DFT results

Within HSE06 hybrid DFT, a •N≡Si2Ga dangling bond with an added H, near the interface of Si3N4 on polar-face GaN (GaN(0001)/a-Si3N4, Ga face, interface 1, distance 1.4 Å into a-Si3N4) (remark: one site in one model) is found to have a net spin moment, q = 0 of 0.00 μ_B. interstitial H in the near-interface region of a pseudomorphic Al0.5Ga0.5N/GaN(0001) heterostructure (0.1 Å into the Al0.5Ga0.5N from interface 2, the N face, (000-1), of GaN against Al0.5Ga0.5N, bonded to 1 Ga + 1 N at charge +1, bonded to 2 Al + 1 Ga at charge -1) was studied in HSE06 hybrid DFT (remark: one site in one model), where its net spin moment, q = 0 equals 1 μ_B, its atomic charge of H in the intrinsic atomic orbital basis, charge state 0 equals 0.04 e and its Hirshfeld spin population of the most spin-polarized atom, H, charge state 0 equals 0.35 μ_B. In on Al's site near the interface of amorphous Al2O3 on amorphous InGa3Zn2O8 (0.0 Å into the amorphous InGa3Zn2O8 from interface 2, at a site bonded to 4 O) was studied in HSE06 hybrid DFT (remark: one site in one model), where its net spin moment, q = +1 equals 1 μ_B, its length of the shortest bond formed by the In atom, with O, charge state +1 equals 2.008 Å, its atomic charge of In in the intrinsic atomic orbital basis, charge state +1 equals 1.29 e and its Hirshfeld spin population of the most spin-polarized atom, O, charge state +1 equals 0.56 μ_B. Within HSE06 hybrid DFT, a regular Si-Si bond near the interface of SiO2 on Si0.5Ge0.5(001) strained to Si (1.5 Å into the Si0.5Ge0.5 from interface 1, at a site bonded to 1 Ge + 1 O + 2 Si) (remark: one site in one model) is found to have a net spin moment, q = -1 of 1 μ_B, a shortest distance across the site, Si-Si (charge state -1) of 2.28 Å and a Hirshfeld spin population of the most spin-polarized atom, Ge, charge state -1 of 0.16 μ_B. N replacing O near the interface of an amorphous Al2O3 layer on amorphous InGaZnO4 (site with 2 Ga, 1 In and 1 Zn neighbors in amorphous InGaZnO4, 6.6 Å away from interface 2) was studied in HSE06 hybrid DFT (remark: one site in one model), where its net spin moment, q = +3 equals 2 μ_B, its length of the shortest bond formed by the N atom, with O, charge state +3 equals 1.218 Å, its atomic charge of N in the intrinsic atomic orbital basis, charge state +3 equals -0.29 e and its Hirshfeld spin population of the most spin-polarized atom, N, charge state +3 equals 0.85 μ_B. Ti on Se's site in free-standing monolayer InSe was studied in HSE06 hybrid DFT (remark: the same atoms are lower as another defect; such sites, shapes and spins missed their lab check), where its net magnetic moment from spin at q = 0 equals 2 μ_B, its shortest Ti–Se bond length, charge state 0 equals 2.68 Å, its Ti atom height h relative to the outer atomic plane of the sheet at charge 0 equals 0.33 Å, its Bader (QTAIM) charge of the Ti atom, q = 0 equals 1.09 e, its net magnetic moment from spin at q = -1 equals 1 μ_B and its shortest Ti–Se bond length, charge state -1 equals 2.73 Å. DB_Si (Si2O back-bond configuration) with added F near the HfSiO4/Si(001) interface (at a depth of 0.6 Å in Si, measured from interface 2 between its lower (001) face and HfSiO4) was studied in HSE06 hybrid DFT (remark: one site in one model), where its net spin moment, q = 0 equals 0.00 μ_B, its length of the shortest bond formed by the F atom, with Si, charge state 0 equals 1.601 Å and its atomic charge of F in the intrinsic atomic orbital basis, charge state 0 equals -0.54 e. Within r²SCAN+rVV10, one fluorine atom on free-standing monolayer hexagonal BN with a 21.8° tilt boundary made of pentagons and heptagons, with N–N bonds (at the permeation transition state, relaxed defect with two inequivalent sides, one labeled upper) (remark: bonds of the sheet break open) is found to have a net spin magnetisation of 1 μ_B.